{"compound": "amorphous Ga-Zn oxide (Ga:Zn = 1:1)", "system": "O atom (of those within 4 Å) whose 1s level changes most at interstitial H (charge -1)", "method": "LAK ΔSCF on r2SCAN geometries", "remark": "not checked against measurements; a learned potential made the glass; without the cell's charged background, about 0.2 eV higher per unit of positive charge; some sites aren't minima in HSE06; some sites include a lasting rearrangement of the glass; most sites probably have a lower form", "avg. ΔBE(O 1s) (34 sites, vs. mean O BE of the defect-free film) [eV]": -0.40, "lowest O 1s core-level shift among 34 sites, relative to the mean O 1s binding energy of the defect-free film [eV]": -1.41, "highest O 1s core-level shift among 34 sites, relative to the mean O 1s binding energy of the defect-free film [eV]": 0.62, "average O 1s BE shift for the 9 sites with 2 Ga and 1 Zn nearest neighbors (vs. the O mean in the defect-free film) [eV]": -0.42, "average O 1s BE shift for the 6 sites with 2 Ga and 2 Zn nearest neighbors (vs. the O mean in the defect-free film) [eV]": -0.32, "average O 1s BE shift for the 8 sites with 1 Ga and 2 Zn nearest neighbors (vs. the O mean in the defect-free film) [eV]": -0.74}